First-principles data

| crystal | space group | method | remark | result |
|---|---|---|---|---|
| PbEr2Se4 | Pnma | HSE06 | 4f levels left out | computed minimum direct band gap 2.64 eV; bandgap calculated with spin–orbit coupling (SOC) 2.21 eV; computed direct band gap with SOC 2.40 eV |
| FeCo | P4mm | r²SCAN | - | imaginary part of the dielectric constant due to interband transitions at 3 eV 18; imaginary part of the dielectric constant due to interband transitions at 5 eV 4.8 |
| Hg2TeS | I-42d | r²SCAN+rVV10 | - | ratio of bulk to shear moduli (K/G) 3.91; longitudinal elastic wave velocity (vl) 2.96 km s⁻¹; vt 1.29 km s⁻¹; average sound velocity 1.46 km s⁻¹; Debye temperature 140 K; theoretical minimum κL 0.32 W m⁻¹ K⁻¹ |
| Ni6Ge2Si | P-62m | r²SCAN | - | average Bader volume per Ni atom 11.3 Å3; average Bader volume per Ge atom 13.3 Å3; average Bader volume per Si atom 9.7 Å3 |
| Na3CdSbSe4 | P21/c | r²SCAN+rVV10 | - | electron effective mass 0.52 m0 |
| Sr3Nb2O8 | R-3m | r²SCAN | - | computed band-gap energy 5.0 eV |
| SrScAsH2 | Cmcm | r²SCAN | - | principal EFG component Vzz at the Sr site 0.40 ×10²¹ V/m²; asymmetry parameter of the electric field gradient at Sr 0.12; magnitude of the Sr quadrupole coupling constant 2.95 MHz; frequency of the uppermost Sr NQR line 0.491 MHz; principal EFG component Vzz at the Sc site -0.46 ×10²¹ V/m²; asymmetry parameter of the electric field gradient at Sc 0.09 |
| BiCu2Te3 | Cc | r²SCAN+rVV10 | - | average net Bader charge per Bi atom 0.66 e; average net Bader charge per Cu atom 0.21 e; average net Bader charge per Te atom -0.36 e |
| Y2PtAg | Fm-3m | r²SCAN | - | real permittivity ε′ at 633 nm -3.8; imaginary part of the dielectric function at 633 nm 3.5 |
| Ta2MoPt | P4/mmm | r²SCAN | - | computed band-gap energy 0.0 eV |
| SrPbMnCl6 | P-31c | r²SCAN+U+rVV10 | - | electron effective mass 1.10 m0 |
| Li4BiCoO6 | C2 | r²SCAN+U | - | magnitude of the Co quadrupole coupling constant 1.86 MHz; frequency of the uppermost Co NQR line 0.384 MHz |
| C8H5ClN4 | P-1 | r²SCAN+rVV10 shifted to the HSE06 gap | - | index of refraction at 589 nm along a principal axis tilted 29° from a 1.53; refractive index at 589 nm in a direction 35° from the b axis 1.92; refractive index at 15° from [001] at a wavelength of 589 nm 2.19 |
| MoCrNi6 | Fmmm | r²SCAN | - | n(Mo 4d) per atom summed over filled states 5.4; mean energy of the filled molybdenum 4d states measured from the Fermi level -3.33 eV; n(Cr 3d) per atom summed over filled states 5.1; mean energy of the filled chromium 3d states measured from the Fermi level -2.33 eV; n(Ni 3d) per atom summed over filled states 8.8; mean energy of the filled nickel 3d states measured from the Fermi level -2.12 eV |
| PdAg2Al6 | Immm | r²SCAN | metallic, and in good metals electrons carry most of the heat | ratio of bulk to shear moduli (K/G) 2.87; longitudinal elastic wave velocity (vl) 5.45 km s⁻¹; vt 2.66 km s⁻¹; average sound velocity 2.99 km s⁻¹; Debye temperature 340 K; theoretical minimum κL 0.87 W m⁻¹ K⁻¹ |
| BaBiCuSe3 | P21/m | r²SCAN+rVV10 | - | first-order pressure coefficient of the electronic gap 60.6 meV/GPa; computed band gap volume deformation potential -2.74 eV; computed derivative of the smallest direct gap with respect to ln V -2.93 eV; hydrostatic bulk modulus 45.3 GPa |